When orthorhombic Cu₂AsSe₂S(010) (space group Cmc2₁, #36) (11.0 Å thin film) is calculated with r2SCAN, the workfunction is 5.60 eV.
We ran PBEsol on a neutral Cl vacancy in a sheet of LuHCl (24-atom simulation cell) (remark: doubtful) and found that its workfunction is 3.77 eV.
We ran PBEsol on tetragonal ZrIr₂In(100) (space group I4/mmm, #139) (8.6 Å thin film) and found that its workfunction is 4.23 eV.
When the (110) surface of GaSn2Sb (space group I-42d) (9.0 Å film) is calculated with optB88-vdW, the workfunction is 4.26 eV.
When the (100) surface of MoPd7 (space group I4/mmm) (9.7 Å film) is calculated with r²SCAN+SOC, the workfunction is 4.84 eV.
When tetragonal Sc₃SnO(100) (space group P4/mbm, #127) (12.3 Å thin film) is calculated with optB88-vdW, the workfunction is 2.04 eV.
When hexagonal Sc₃Rh₂In₃(10-10) (space group P-62m, #189) (6.4 Å thin film) is calculated with r2SCAN, the workfunction is 3.63 eV.
When an isolated sheet of monoclinic TaMo₂Se₆ (space group Cm, #8) (thickness of 2 layers) is calculated with HSE06+D3(BJ), the workfunction is 5.57 eV.
When a (110)-oriented film of Zr₄N (approximately 11 Å thick, with Hf on the outermost Zr sites) is calculated with r2SCAN, the workfunction is 3.27 eV.
When the (10-10) surface of Sc2Au3In (space group P-3m1) (12.3 Å film) is calculated with PBEsol, the workfunction is 4.07 eV.
We ran r2SCAN on a (110)-oriented film of MgZrNi₂ (approximately 9 Å thick, with Zn on the outermost Mg sites) and found that its workfunction is 3.93 eV.
We ran HSE12s on tetragonal SmAu₂Si₂(100) (space group I4/mmm, #139) (4.3 Å thin film) and found that its workfunction is 4.14 eV.
We ran HISS on trigonal PdAu₃In₃Sn₃(11-20) (space group P3m1, #156) (8.9 Å thin film) and found that its workfunction is 4.44 eV.
We ran PBEsol on rhombohedral MgLaAu₄Zn₂(10-10) (space group R-3m, #166) (3.9 Å thin film) and found that its workfunction is 4.15 eV.
When tetragonal UCuPO(100) (space group P4/nmm, #129) (5.6 Å thin film) is calculated with r2SCAN, the workfunction is 3.86 eV.
When a (110) film of VIrCuGa (about 10 Å thick, with Au for the outermost Cu) is calculated with PBEsol, the workfunction is 5.11 eV.